DFT results

compound & system & theory & remark & G(products) − G(reactants) at 25 °C [kJ/mol] \\
\hline
aqueous reaction NH2OH + H14Si9 (SMILES [SiH2]1[SiH]2[SiH2][SiH]3[SiH2][SiH]1[SiH2][SiH]3[SiH2]2) → H15NOSi9 (SMILES NO[Si]12[SiH2][SiH]3[SiH2][SiH]([SiH2][SiH]1[SiH2]3)[SiH2]2) + H2 & un-ionized molecules at 1 M in pure water, without explicit solvation & r2SCAN-D4/SMD//B3LYP-D4 & checked against only a few measurements & -35.9 \\